LiZr3TaN6 in C2 was studied in r²SCAN, where its mean atomic volume equals 12.4 Å³/atom.